First-principles data

trigonal NaLiTi4O6 (P-3m1), m/n superlattice, m = 1, n = 1
functional: TPSS
theoretical band gap: 0.00 eV

tantalum disulfide (TaS2), free-standing 2D crystal, bilayer, parallel stacking, S over S
functional: PBE+D3(BJ)
theoretical band gap: 0.00 eV

InS, sheet
functional: PBE0@PBE
theoretical band gap: 3.36 eV

WSe2, sheet, two layers, parallel, Se over a hollow
functional: DFT-LDA
theoretical band gap: 1.30 eV

trigonal V2SSeTe2 (P3m1)
functional: DFT (PBEsol)
theoretical band gap: 0.00 eV

tungsten ditelluride (WTe2), free-standing 2D crystal, bilayer, one layer rotated by 180°, Te at the hollow site
functional: rev-vdW-DF2
theoretical band gap: 1.11 eV

tetragonal SnGeSTe (P4mm)
functional: PBE0@PBE
theoretical band gap: 0.71 eV

orthorhombic PtAu (Cmme), m/n superlattice, m = 2, n = 2
functional: DFT (PBE)
theoretical band gap: 0.00 eV
experiment: Au0.5Pt0.5 (alloy): band gap 0 eV (metallic, no gap)

zinc-blende aluminum phosphide (F-43m)
functional: DFT (PBEsol)
theoretical band gap: 1.45 eV
experiment: band gap 2.42 eV (298 K)

molybdenum ditelluride (MoTe2), free-standing 2D crystal
functional: rev-vdW-DF2
theoretical band gap: 1.12 eV

InBiPBr, free-standing 2D crystal, 2L, θ = 180°, Bi atop P
functional: PBE+D3
theoretical band gap: 0.00 eV

Ta2Nb4C3N3 (Pm), 1 + 1 superlattice
functional: DFT (r2SCAN)
theoretical band gap: 0.00 eV

germanium carbide (GeC), free-standing 2D crystal
functional: hybrid DFT (HSE06)
theoretical band gap: 2.88 eV

monoclinic SnGeSeS (Cm), m/n superlattice, m = 2, n = 2
functional: PBE0@PBE
remark: doubtful: the step to a band edge, which was taken from another method's bands, may not hold here
theoretical band gap: 0.98 eV

monoclinic In2AlGaAs4 (Pm), m/n superlattice, m = 2, n = 2
functional: DFT (r2SCAN)
theoretical band gap: 0.70 eV

WSSe, sheet, two layers, parallel, Se over a hollow
functional: hybrid DFT (HSE06)
theoretical band gap: 1.63 eV